DFT results

the reaction Rh(cod)* → Rh(cyclo[CH2CH2CHCHCH2CHCHCH])* + H* on Rh(111) (cod: 1,5-cyclooctadiene) was studied in rev-vdW-DF2 (remark: this method missed its lab check), where its activation energy (E_a) relative to the adsorbed reactant state equals 0.98 eV. Within optB88-vdW//rev-vdW-DF2, the reaction MoCp(CO)2(NO)* → Mo(CO)2(NO)* + (Cp)* on Mo(110) precovered with 4.6 H per nm² (1.75 nm² of surface per periodic cell) (remark: the same calculation in rev-vdW-DF2 missed its lab check on clean surfaces' barriers; DFT didn't follow the whole path) is found to have an activation energy (E_a) relative to the adsorbed reactant state of 2.77 eV and an E_TS relative to the gas-phase reactant of -3.12 eV. Within rev-vdW-DF2, the surface reaction Cp(ads) → CHCHCHCHCH(ads) on Ru(0001) (remark: this method missed its lab check) is found to have an activation energy (E_a) relative to the adsorbed reactant state of 0.89 eV. Within r2SCAN+rVV10//rev-vdW-DF2, SiH2OC(CH3)(CHC(CH3)(O))* → SiH2* + acac* on Ir(111) (acac: acetylacetonate) (remark: the same calculation in rev-vdW-DF2 missed its lab check; a pose with a barely broken bond is lower; only an estimate, as no saddle converged; further bonds break past the saddle; the top lies below the separated reactants or products) is found to have an activation energy (E_a) relative to the adsorbed reactant state of 0.06 eV. the reaction SiBrI* → SiBr* + I* on Si-terminated HfSi(210) (axes b < c < a) was studied in optB88-vdW//rev-vdW-DF2 (remark: the same calculation in rev-vdW-DF2 missed its lab check), where its activation energy (E_a) relative to the adsorbed reactant state equals 0.10 eV. Within r2SCAN+rVV10//rev-vdW-DF2, the reaction SiCl* → Cl* + Si* on Ni-terminated δ-Ni2Si(100) (axes b < a < c) (remark: the same calculation in rev-vdW-DF2 missed its lab check; the saddle is mainly another motion than the bond's breaking) is found to have an activation energy (E_a) relative to the adsorbed reactant state of 0.32 eV. the dissociation of adsorbed SiH3Cl into adsorbed SiH2Cl and H on Ni/Si-terminated NiSi(111) at a preadsorbed Si coverage of 2.6 nm⁻² (1.16 nm² of surface per periodic cell) was studied in RPBE//rev-vdW-DF2 (remark: the reactant is unbound in this method, so this means little), where its activation energy (E_a) relative to the adsorbed reactant state equals 0.50 eV. *CHNH → *HCN + *H on C54-TiSi2(111) (Si-terminated) was studied in r2SCAN+rVV10//rev-vdW-DF2 (remark: the same calculation in rev-vdW-DF2 missed its lab check), where its activation energy (E_a) relative to the adsorbed reactant state equals 1.29 eV. Within optB88-vdW//rev-vdW-DF2, dissociation of adsorbed Al(CH3)F into Al(CH3)* and F* on Al-terminated RuAl(100) (remark: the same calculation in rev-vdW-DF2 missed its lab check) is found to have an activation energy (E_a) relative to the adsorbed reactant state of 0.84 eV.